DFT results

Within HSE06 ΔSCF on r2SCAN+rVV10 geometries, a surface Si atom (bonded to 3 N, and to N of the adsorbate; 0.3 Å below the adsorbate-free surface's top heavy atom) beside reacted SiMe3(NHSiMe3) (split into C5H16NSi2 (on N and Si) and CH3 (on Si)) on bare β-Si3N4(0001) (coverage 0.67 per nm²) (remark: its lab check passed, but had no case like this; the surface is metastable, as it has a lower form; other products may be lower) is found to have a Si 2p3/2 core-level binding energy (CLBE, from the surface's pre-adsorption vacuum level, aligned to one measured peak) of 106.91 eV and a Si 2p3/2 CLS relative to the substrate component of 0.09 eV.